First-principles data

| Compound | Space group | Method | Result |
|---|---|---|---|
| Zn₂AgSr | Pmn2₁, No. 31 | r2SCAN meta-GGA | interband ε2 (0.5 eV) 94; interband ε2 (0.75 eV) 46; interband ε2 (1 eV) 30; interband ε2 (1.25 eV) 20; interband ε2 (1.5 eV) 17; interband ε2 (2 eV) 11 |
| Ir₂RuSc₈ | C2/m, No. 12 | r2SCAN meta-GGA | interband ε2 (3 eV) 14; interband ε2 (5 eV) 8.7 |
| YSi | Cmcm, No. 63 | r2SCAN meta-GGA | interband ε2 (0.5 eV) 49; interband ε2 (0.75 eV) 28; interband ε2 (1 eV) 15; interband ε2 (1.25 eV) 15; interband ε2 (1.5 eV) 15; interband ε2 (2 eV) 13 |
| TiZrCN | R3m, No. 160 | r2SCAN meta-GGA | interband ε2 (3 eV) 10; interband ε2 (5 eV) 9.9 |
| Ag₂La₄N | I4/mmm, No. 139 | r2SCAN meta-GGA | interband ε2 (0.5 eV) 45; interband ε2 (0.75 eV) 28; interband ε2 (1 eV) 25; interband ε2 (1.25 eV) 17; interband ε2 (1.5 eV) 16; interband ε2 (2 eV) 13 |
| CuPd₆Sr₂Si | C2/m, No. 12 | r2SCAN meta-GGA | interband ε2 (0.5 eV) 37; interband ε2 (0.75 eV) 17; interband ε2 (1 eV) 16; interband ε2 (1.25 eV) 20; interband ε2 (1.5 eV) 19; interband ε2 (2 eV) 20 |
| AlPtHf | P-62m, No. 189 | r2SCAN meta-GGA | interband ε2 (3 eV) 15; interband ε2 (5 eV) 9.3 |
| Ga₄Ni₅V | P4/mmm, No. 123 | r2SCAN meta-GGA | interband ε2 (3 eV) 11; interband ε2 (5 eV) 9.6 |
| Zr3Rh2Cu | Cmmm | r2SCAN meta-GGA | interband ε2 (3 eV) 9.1; interband ε2 (5 eV) 11 |
| In₄IrRhBa₂ | Amm2, No. 38 | r2SCAN meta-GGA | interband ε2 (0.5 eV) 45; interband ε2 (0.75 eV) 38; interband ε2 (1 eV) 30; interband ε2 (1.25 eV) 24; interband ε2 (1.5 eV) 20; interband ε2 (2 eV) 13 |
| Sn₂CoZr₆ | P-62m, No. 189 | r2SCAN meta-GGA | interband ε2 (3 eV) 14; interband ε2 (5 eV) 10 |
| YNi2Rh3 | P6/mmm | r2SCAN meta-GGA | interband ε2 (3 eV) 13; interband ε2 (5 eV) 5.3 |
| Mg2Pd3Si | R-3m | r2SCAN meta-GGA | interband ε2 (0.5 eV) 77; interband ε2 (0.75 eV) 62; interband ε2 (1 eV) 46; interband ε2 (1.25 eV) 34; interband ε2 (1.5 eV) 36; interband ε2 (2 eV) 16 |
| Ga₆Ir₄Sr | P-6m2, No. 187 | r2SCAN meta-GGA | interband ε2 (0.5 eV) 71; interband ε2 (0.75 eV) 64; interband ε2 (1 eV) 56; interband ε2 (1.25 eV) 44; interband ε2 (1.5 eV) 28; interband ε2 (2 eV) 20 |
| La2Zn5Ga3 | Ibam | r2SCAN meta-GGA | interband ε2 (0.5 eV) 53; interband ε2 (0.75 eV) 28; interband ε2 (1 eV) 22; interband ε2 (1.25 eV) 25; interband ε2 (1.5 eV) 21; interband ε2 (2 eV) 23 |
| ZrGeTe | P4/nmm, No. 129 | r2SCAN meta-GGA | interband ε2 (3 eV) 13; interband ε2 (5 eV) 12 |
| Sn₄Ni₅Sr₂ | C2/m, No. 12 | r2SCAN meta-GGA | interband ε2 (3 eV) 8.3; interband ε2 (5 eV) 7.3 |
| SnPtSr₂ | P2₁/m, No. 11 | r2SCAN meta-GGA | interband ε2 (0.5 eV) 16; interband ε2 (0.75 eV) 15; interband ε2 (1 eV) 14; interband ε2 (1.25 eV) 29; interband ε2 (1.5 eV) 18; interband ε2 (2 eV) 10 |
| RhY₂ | Pnma, No. 62 | r2SCAN meta-GGA | interband ε2 (0.5 eV) 53; interband ε2 (0.75 eV) 39; interband ε2 (1 eV) 25; interband ε2 (1.25 eV) 22; interband ε2 (1.5 eV) 20; interband ε2 (2 eV) 14 |
| Mo₄Nb₃Ta | Pmmm, No. 47 | r2SCAN meta-GGA | interband ε2 (3 eV) 21; interband ε2 (5 eV) 20 |
| Ag₃CuSr₂ | Fmmm, No. 69 | r2SCAN meta-GGA | interband ε2 (3 eV) 4.8; interband ε2 (5 eV) 2.6 |
| InTlBa₂ | Amm2, No. 38 | r2SCAN meta-GGA | interband ε2 (3 eV) 10; interband ε2 (5 eV) 3.2 |
| LaAu10Bi | Pmmm | r2SCAN meta-GGA | interband ε2 (0.5 eV) 66; interband ε2 (0.75 eV) 62; interband ε2 (1 eV) 49; interband ε2 (1.25 eV) 35; interband ε2 (1.5 eV) 24; interband ε2 (2 eV) 15 |
| Mg8Mn | I4/mmm | r2SCAN meta-GGA | interband ε2 (0.5 eV) 118; interband ε2 (0.75 eV) 86; interband ε2 (1 eV) 53; interband ε2 (1.25 eV) 32; interband ε2 (1.5 eV) 27; interband ε2 (2 eV) 13 |